DFT results

crystal & space group & case & theory & remark & result \\
\hline
RbYbSe$_{2}$ (rubidium ytterbium selenide) & R$\bar{3}$m, No. 166 & biaxial ε$_{∥}$ = +1%, (0001) plane & DFT-HSE06 & 4f levels left out & calculated minimum direct energy gap 3.669 eV; strain energy per atom 1.590 meV/atom \\
LaGeO₂Br & #107 & - & RS-DDH & - & calculated minimum direct energy gap 4.234 eV \\
RbZnInCl6 & P312 & on the lattice of CsZnInCl6 & DD-r2SCANH & - & calculated minimum direct energy gap 7.123 eV \\
C2H4N2Te2 & P21/c & - & MN12-SX & - & calculated minimum direct energy gap 1.908 eV \\
C$_{6}$H$_{2}$Cl$_{2}$N$_{2}$O & P2$_{1}$2$_{1}$2$_{1}$, No. 19 & - & DD-r2SCANH & - & calculated minimum direct energy gap 4.289 eV \\
Mg$_{2}$TaN$_{3}$ (magnesium tantalum nitride) & C2/c, No. 15 & [010] axis strained uniaxially by -0.75% & DFT (LDA) & - & calculated minimum direct energy gap 2.319 eV \\
K$_{2}$CdGe (potassium cadmium germanide) & Cmcm, No. 63 & P = 1 GPa & rSCAN & - & calculated minimum direct energy gap 0.444 eV \\
zinc metasilicate & R$\bar{3}$c, No. 167 & - & DFT-PBEsol & - & calculated minimum direct energy gap 3.677 eV \\
Pb$_{3}$CdS$_{4}$ (lead cadmium sulfide) & Pmm2, No. 25 & - & DFT-HSE06 & - & calculated minimum direct energy gap 0.898 eV \\
COSe & R3m & +1.5% biaxial strain in the (10-10) plane & DD-r2SCANH & - & calculated minimum direct energy gap 7.672 eV \\
ZnCd$_{4}$S$_{4}$Se & P1, No. 1 & [010] axis strained uniaxially by -1.5% & DFT-HSE06 & - & calculated minimum direct energy gap 2.096 eV; strain energy per atom 1.138 meV/atom; axial stress under uniaxial loading (tensile positive) -0.844 GPa \\
BaPbAl4S8 & P422 & - & Hartree-Fock & - & calculated minimum direct energy gap 10.03 eV \\
HgZn6Te7 & R3m & - & Hartree-Fock & doubtful: differences from other cells or methods may come from unequal k-meshes, smearings or other settings & calculated minimum direct energy gap 7.484 eV \\
Cu$_{2}$CdGeTe$_{4}$ & I$\bar{4}$, No. 82 & - & B1WC & - & calculated minimum direct energy gap 0.541 eV \\
C$_{14}$H$_{4}$S$_{12}$ & P2$_{1}$, No. 4 & [100] axis strained uniaxially by -1.6% & PBEsol+D3(BJ) & - & calculated minimum direct energy gap 1.147 eV \\
Sr$_{2}$AuP (strontium gold phosphide) & R3m, No. 160 & - & LC-ωPBE+SOC & - & calculated minimum direct energy gap 5.031 eV; G$_{H}$ 16.18 GPa; modulus of elasticity (Hill average) 41.27 GPa; elastic stiffness constant C$_{11}$ 61.66 GPa; elastic stiffness constant C$_{12}$ 22.43 GPa; elastic stiffness constant C$_{13}$ 16.23 GPa \\